DFT results

At the DFT (r2SCAN) level, AlB2-type TiB2 (+2% biaxial strain in the (0001) plane) shows a D(E) averaged from about 0.2 eV below to about 0.2 eV above EF of 0.126 states/eV per atom, a direction-averaged ωp of 3.343 eV, a basal-plane Drude plasma energy ħω_p of 3.378 eV, an orientation-averaged ρλ product of 26.64 10⁻¹⁶ Ω m², a bulk resistivity × MFP, basal plane of 26.00 10⁻¹⁶ Ω m² and a product of resistivity and electron mean free path along the c direction of 28.00 10⁻¹⁶ Ω m².